Simulation summary

r2SCAN+rVV10 run on P-4m2 Si3Ge(112) [diamond structure (110)] on I-42d ZnSiAs2(110) finished: separation work = 2.45 J/m2, shortest interatomic distance across the interface = 2.34 Å, interface dipole = 0.20 eV
r2SCAN+rVV10 run on P-3m1 CaCd2Sb2(0001) on R-3m RbTbS2(0001) finished: separation work = 0.22 J/m2, shortest interatomic distance across the interface = 3.62 Å, interface dipole = 1.64 eV
r2SCAN+rVV10 run on R-3m Bi(01-12) on P3221 SiO2(01-11) (remark: this method failed a lab check: work of separation) finished: separation work = 0.27 J/m2
r2SCAN+rVV10 run on Be (0001) on top of fluorite-type CaF2 (111) (remark: this method failed a lab check: a work of adhesion's change between two substrates) finished: ideal work of separation (W_sep) = 0.38 J/m2, work of adhesion (capped at twice the metal surface energy) = 0.38 J/m2, Young contact angle θ_Y = 144 deg
r2SCAN+rVV10 run on Pb (001) on top of rock salt-type MgO (110) (remark: this method failed a lab check: a work of adhesion's change between two substrates) finished: ideal work of separation (W_sep) = 0.78 J/m2, work of adhesion (capped at twice the metal surface energy) = 0.78 J/m2, Young contact angle θ_Y = 47 deg; vs measured: Pb on MgO: work of adhesion = 0.57 J/m² ((100) face, solid metal particles, ultrahigh vacuum, adsorption calorimetry)
r2SCAN+rVV10 run on Cu2GeSe3 (010) grown on SrCN2 (01-12) finished: separation work = 0.82 J/m2, shortest interatomic distance across the interface = 2.06 Å, interface dipole = 2.81 eV
r2SCAN+rVV10 run on In (101) on top of B-terminated aluminium diboride-type TaB2 (0001) finished: ideal work of separation (W_sep) = 1.70 J/m2, work of adhesion (capped at twice the metal surface energy) = 1.03 J/m2, Young contact angle θ_Y = 0 deg, interfacial separation = 2.42 Å
r2SCAN+rVV10 run on hexagonal YSi2 (10-10) grown on MoP (10-10) finished: separation work = 1.65 J/m2, shortest interatomic distance across the interface = 2.17 Å, work function difference (YSi2 minus MoP) = -0.82 eV
r2SCAN+rVV10 run on MgAl2O4 (110) grown on Ga2AsP (100) [zincblende (110)] finished: separation work = 1.16 J/m2, shortest interatomic distance across the interface = 1.93 Å, interface dipole = -1.16 eV
r2SCAN+rVV10 run on AlTaO4 (010) grown on ScAlN2 (110) [wurtzite (10-10)] finished: separation work = 2.79 J/m2, shortest interatomic distance across the interface = 1.79 Å, interface dipole = 0.31 eV
r2SCAN+rVV10 run on P6/mmm AlB2(0001) on R-3c Ga2O3(0001) (remark: this method failed a lab check: work of separation) finished: separation work = 2.33 J/m2
r2SCAN+rVV10 run on Pnnm CuSe2(101) on P4/mmm FePt(001) finished: separation work = 2.92 J/m2, shortest interatomic distance across the interface = 2.37 Å, work function difference (CuSe2 minus FePt) = 0.60 eV
r2SCAN+rVV10 run on ScAl3 (100) grown on CaCl2 (010) (remark: this method failed a lab check: work of separation) finished: separation work = 0.70 J/m2
r2SCAN+rVV10 run on F-43m ZnS(110) on F-43m BAs(110) finished: separation work = 0.77 J/m2, shortest interatomic distance across the interface = 1.94 Å, interface dipole = -0.32 eV
r2SCAN+rVV10 run on Pd (111) grown on NbO2 (101) (remark: this method failed a lab check: work of separation) finished: separation work = 1.99 J/m2
r2SCAN+rVV10 run on R3m BaTiO3(11-20) on P4mm PbTiO3(100) finished: separation work = 1.83 J/m2, shortest interatomic distance across the interface = 1.84 Å, interface dipole = 0.03 eV
r2SCAN+rVV10 run on LaSn3 (110) grown on CdTe (110) (remark: this method failed a lab check: work of separation) finished: separation work = 1.08 J/m2
r2SCAN+rVV10 run on Bi (0001) on top of scheelite-type SrMoO4 (112) (remark: this method failed a lab check: a work of adhesion's change between two substrates) finished: ideal work of separation (W_sep) = 0.34 J/m2, work of adhesion (capped at twice the metal surface energy) = 0.34 J/m2, Young contact angle θ_Y = 85 deg
r2SCAN+rVV10 run on Nb2B3 (010) grown on KO (010) (remark: this method failed a lab check: work of separation) finished: separation work = 2.91 J/m2
r2SCAN+rVV10 run on Au (001) on top of X1 oxyorthosilicate-type La2SiO5 (100) (remark: this method failed a lab check: a work of adhesion's change between two substrates) finished: ideal work of separation (W_sep) = 0.83 J/m2, work of adhesion (capped at twice the metal surface energy) = 0.83 J/m2, Young contact angle θ_Y = 114 deg
r2SCAN+rVV10 run on GeS2 (001) grown on YF3 (101) finished: separation work = 0.25 J/m2, shortest interatomic distance across the interface = 2.76 Å, interface dipole = -0.22 eV
r2SCAN+rVV10 run on PtSb (10-10) grown on Bi2Se3 (0001) (remark: this method failed a lab check: work of separation) finished: separation work = 0.31 J/m2
r2SCAN+rVV10 run on tetragonal MoO2 (101) grown on Rh2P (110) finished: separation work = 2.06 J/m2, shortest interatomic distance across the interface = 2.04 Å
r2SCAN+rVV10 run on IrGe (101) grown on V (111) finished: separation work = 5.17 J/m2, shortest interatomic distance across the interface = 2.36 Å, work function difference (IrGe minus V) = 1.07 eV